First-principles data

Calculations on VAsTe (Immm) with HSE06 hybrid DFT yield a highest spin moment of any atom of 1.499 μ_B.

Calculations on the (100) surface of BaMnAs2O8 (C2/m) (8.1 Å film) with DFT (PBEsol) (remark: not the ground state) yield a highest spin moment of any atom of 1.003 μ_B.

Calculations on NpBr3 (P63/m) with r2SCAN meta-GGA yield a highest spin moment of any atom of 3.969 μ_B.

With r2SCAN+rVV10, we obtain for TlCrO2Cl2 (Pmm2) a highest spin moment of any atom of 2.622 μ_B.

With HSE06 hybrid DFT, we obtain for the (11-20) surface of Ag2PbMnCl6 (R-3) (13.3 Å film) (remark: doubtful: the result may have an error that comes from the set-up or the analysis) a highest spin moment of any atom of 4.611 μ_B.

Calculations on Ge substituting for O (2-fold site) in ZnMoO4 (P2/c) (12.5% Ge) with HSE06 hybrid DFT (remark: doubtful: two programs disagree under PBEsol) yield a highest spin moment of any atom of 1.095 μ_B.

With HISS, we obtain for a (001)-oriented surface of Gd2SCl4 (C2/c) (film thickness 3.4 Å) a highest spin moment of any atom of 6.989 μ_B.

Calculations on the point defect V_O^{×} (3-fold site) in Cs2U2O7 (C2/m) (33-atom supercell) with r2SCAN meta-GGA yield a highest spin moment of any atom of 0.603 μ_B.

Calculations on PrOI (Cmme) with rVV10 yield a highest spin moment of any atom of 1.888 μ_B.

Calculations on the point defect V_B^{×} (3-fold site) in CaB2S4 (Cc) (42-atom supercell) with HSE06 hybrid DFT (remark: doubtful: the result may have an error that comes from the set-up or the analysis) yield a highest spin moment of any atom of 0.289 μ_B.

Calculations on the point defect V_Zn^{×} (site 4 of 4) in CdZn4Te5 (Cm) (30-atom supercell) with DFT-LDA yield a highest spin moment of any atom of 0.000 μ_B.

Calculations on SmTaO4 (P2/c) with r2SCAN meta-GGA yield a highest spin moment of any atom of 4.921 μ_B.

Calculations on CoCu (R-3m) with HSE06 hybrid DFT yield a highest spin moment of any atom of 1.972 μ_B.

With DFT (PBEsol), we obtain for Nb2VO6 (C2/m) a highest spin moment of any atom of 1.926 μ_B.

With r2SCAN meta-GGA, we obtain for Cs2CrHg2Br4 (I4/mmm) a highest spin moment of any atom of 3.622 μ_B.

With MVS, we obtain for a (0001)-oriented surface of AmCl3 (P63/m) (film thickness 8.2 Å) a highest spin moment of any atom of 5.964 μ_B.